Ge4S2TeSe [Cm, no. 8]; rev-vdW-DF2; mh* (harmonic average over directions): 0.936 m_e; ΔH_mix relative to Ge2SSe (Pmc21) and Ge2STe (Pmc21): 7.545 meV per atom
CdZnS2 [P3m1], (11-20) surface, 3.9 Å film; PBEsol; calculated band-gap energy: 2.53 eV